Simulation summary

According to LDA, K2 Se1 [P63/mmc, hexagonal] has a ρ_calc of 3.049 g/cc, an average nearest-neighbor distance ⟨dNN⟩ of 3.212 Å, a unit-cell edge length a of 5.320 Å, a c of 6.985 Å and a mean distance between the selenium site and the 3 closest atoms of 3.071 Å. Experiment gives K2 Se1 (Fm-3m) a density of 2.29 g/cm³.